DFT results

[r2SCAN+rVV10] trigonal SrBi2O6 in P-31m, No. 162: density = 7.03 g/cm³, energy above competing phases = 34 meV/atom, cohesive energy = 4.23 eV/atom
[r2SCAN+rVV10] CoSeO4·5H2O in P-1: density = 2.64 g/cm³, energy above competing phases = 15 meV/atom, cohesive energy = 3.74 eV/atom [observed: density = 2.512 g/cm³ (triclinic)]
[DFT (r2SCAN)] orthorhombic La3FeO6 in Cmc2_1, No. 36: density = 5.96 g/cm³, energy above competing phases = 1 meV/atom, cohesive energy = 6.59 eV/atom
[DFT (r2SCAN)] orthorhombic MnPt3Cu4 in Immm, No. 71: density = 13.92 g/cm³, energy above competing phases = 25 meV/atom, cohesive energy = 4.78 eV/atom, states at Fermi level = 0.29 per eV per atom
[DFT (r2SCAN)] Na4Li5(BO3)3 in C2/c: density = 2.41 g/cm³, energy above competing phases = -1 meV/atom, cohesive energy = 4.99 eV/atom [observed: density = 2.397 g/cm³ (single crystal, X-ray density, X-ray diffraction)]
[DFT (r2SCAN)] tetragonal Na2MgGeTe4 in I-4, No. 82: density = 3.85 g/cm³, energy above competing phases = 48 meV/atom, cohesive energy = 2.82 eV/atom
[r2SCAN+U] double perovskite LiLa2MoO6: density = 6.27 g/cm³, energy above competing phases = -1 meV/atom
[DFT (r2SCAN)] cubic CrRh3 in Pm-3m, No. 221: density = 11.05 g/cm³, energy above competing phases = -27 meV/atom, cohesive energy = 5.11 eV/atom, states at Fermi level = 0.95 per eV per atom
[DFT (r2SCAN)] YFe2Al in R-3m: density = 5.73 g/cm³, energy above competing phases = 46 meV/atom, cohesive energy = 4.45 eV/atom, states at Fermi level = 0.61 per eV per atom
[r2SCAN+rVV10] γ-sodium fluoroberyllate: density = 2.58 g/cm³, energy above competing phases = -25 meV/atom, cohesive energy = 4.66 eV/atom [observed: density = 2.47 g/cm³ (orthorhombic, 298 K)]
[DFT (r2SCAN)] Mo2MnB2 in P4/mbm: density = 8.36 g/cm³, energy above competing phases = -64 meV/atom, cohesive energy = 5.87 eV/atom, states at Fermi level = 0.33 per eV per atom
[DFT (r2SCAN)] monoclinic CaY2BeO5 in P2_1/c, No. 14: density = 5.00 g/cm³, cohesive energy = 6.58 eV/atom
[DFT (r2SCAN)] tetragonal ZnBeSn2N4 in I-4, No. 82: density = 6.27 g/cm³, energy above competing phases = 60 meV/atom, cohesive energy = 4.11 eV/atom
[r2SCAN+rVV10] orthorhombic BaLaAgS3 in Pnma, No. 62: density = 5.12 g/cm³, energy above competing phases = -20 meV/atom, cohesive energy = 5.08 eV/atom
[r2SCAN+U] triclinic trivanadium pentoxide (V3O5) in P-1, No. 2: density = 4.69 g/cm³, energy above competing phases = -10 meV/atom [observed: V3O5 (P2/c): density = 4.73 g/cm³]
[r2SCAN+rVV10] orthorhombic MgHgS2 in Pmn2_1, No. 31: density = 5.01 g/cm³, energy above competing phases = 56 meV/atom, cohesive energy = 3.09 eV/atom
[DFT (r2SCAN)] tetragonal Cu3Zn in I4/mmm, No. 139: density = 8.94 g/cm³, energy above competing phases = -4 meV/atom, cohesive energy = 3.36 eV/atom, states at Fermi level = 0.27 per eV per atom
[DFT (r2SCAN)] α-strontium aluminate: density = 3.56 g/cm³, energy above competing phases = -7 meV/atom, cohesive energy = 6.23 eV/atom
[optB86b-vdW] tetragonal HfAg in P4/nmm, No. 129: density = 12.44 g/cm³, energy above competing phases = -29 meV/atom, states at Fermi level = 0.53 per eV per atom
[hybrid DFT (HSE06)] BiInS2 in P21/m: density = 6.08 g/cm³
[DFT (r2SCAN)] A15 Mo3Sn in Pm-3n: density = 10.22 g/cm³, energy above competing phases = 55 meV/atom, cohesive energy = 4.98 eV/atom, states at Fermi level = 0.55 per eV per atom
[r2SCAN+rVV10] monoclinic Cu2Al2Se3S in C2, No. 5: density = 4.55 g/cm³, energy above competing phases = 4 meV/atom, cohesive energy = 4.16 eV/atom
[r2SCAN+U] ilmenite-type NiMnO3: density = 5.67 g/cm³
[r2SCAN+rVV10] hexagonal Zr5Sn3B in P6_3/mcm, No. 193: density = 7.48 g/cm³, energy above competing phases = -32 meV/atom, cohesive energy = 5.96 eV/atom, states at Fermi level = 0.56 per eV per atom
[HSE06+D3] tetragonal ZrAsS in P4/nmm, No. 129: density = 6.35 g/cm³, energy above competing phases = 109 meV/atom
[r2SCAN+rVV10] HgGeS in P21/m: density = 6.96 g/cm³, energy above competing phases = 79 meV/atom, cohesive energy = 2.73 eV/atom
[DFT (r2SCAN)] tetragonal TlNi2S2 in I4/mmm, No. 139: density = 6.97 g/cm³, energy above competing phases = 55 meV/atom, cohesive energy = 3.85 eV/atom, states at Fermi level = 0.66 per eV per atom
[DFT (r2SCAN)] monoclinic Hf2GaSi in P2_1/m, No. 11: density = 10.68 g/cm³, energy above competing phases = -19 meV/atom, cohesive energy = 5.81 eV/atom, states at Fermi level = 0.38 per eV per atom
[DFT (r2SCAN)] (N2H6)(AsF3)F2 in Pnn2: density = 2.51 g/cm³, energy above competing phases = 93 meV/atom, cohesive energy = 3.47 eV/atom
[r2SCAN+U] triclinic CrV3O6 in P1, No. 1: density = 4.98 g/cm³, energy above competing phases = 6 meV/atom
[DFT (r2SCAN)] tetragonal TaMn2Pt9 in P4/mmm, No. 123: density = 18.57 g/cm³, energy above competing phases = 77 meV/atom, cohesive energy = 6.02 eV/atom, states at Fermi level = 0.74 per eV per atom
[DFT (r2SCAN)] cubic Co3CdN in Pm-3m, No. 221: density = 9.02 g/cm³, energy above competing phases = 77 meV/atom, cohesive energy = 3.93 eV/atom, states at Fermi level = 0.55 per eV per atom